Calculated properties

am-InGaZnO4, In atom (bonded to 5 O; 2.56 Å from the defect) at interstitial H (charge -1; as H on metal; nearest metals Zn at 1.7 Å, Zn at 1.7 Å, In at 2.6 Å, Ga at 3.3 Å and Zn at 3.3 Å) / DFT-r2SCAN (remark: such values missed their lab check, which had only other elements; a learned potential made the glass; usually not the lowest form at this charge) / ¹¹⁵In quadrupole coupling C_Q (eQV_zz/h): -328 MHz / η (EFG): 0.56